Computed values

BLYP gives neutral interstitial Ir in fcc iridium in Fm-3m, No. 225 (calculated in a cell of 27 atoms) an electronic density of states near the Fermi level (within about 0.4 eV) of 0.960 states/eV per atom.

GAM gives a neutral Pu vacancy in cubic Laves phase PuPt2 (calculated in a cell of 24 atoms) an electronic density of states near the Fermi level (within about 0.4 eV) of 2.266 states/eV per atom, a degree of spin polarisation around E_F of 76.39 %, a total spin magnetic moment of the cell of 39.22 Bohr magnetons and a maximum site-projected spin moment of 5.498 Bohr magnetons.